DFT results

r2SCAN gives EuAuIn2 (space group Cmcm) a real part of the dielectric function at 633 nm of 0.35 and an imaginary permittivity ε″ at 633 nm of 22. r2SCAN gives Ca10Si3O12(SO4)3F2 (space group P-6) an E_form of -3.0 eV/atom. r2SCAN predicts that CaCo5Zn7 (space group Imm2) has a product of resistivity and electron mean free path along the least favourable axis of 24.7 ×10⁻¹⁶ Ω m² and a transport spin polarization of 90 %. r2SCAN+rVV10 gives La2SnAs4 (space group P-4m2) a spectral position of the reflectivity minimum of 600 nm and a reflectivity at the bottom of the spectral dip of 35 %.